Computed values

With r2SCAN, we obtain for InP (No. 216) (compression ∥ [100], all other σij = 0) a distance between the In-P neighbours that the load stretches most (at 22% compressive strain) of 2.552 Å, a distance between the In-P neighbours that the load stretches most (at 24% compressive strain) of 2.555 Å, a distance between the In-P neighbours that the load stretches most (at 26% compressive strain) of 2.559 Å, a distance between the In-P neighbours that the load stretches most (at 28% compressive strain) of 2.563 Å and a distance between the In-P neighbours that the load stretches most (at 30% compressive strain) of 2.568 Å.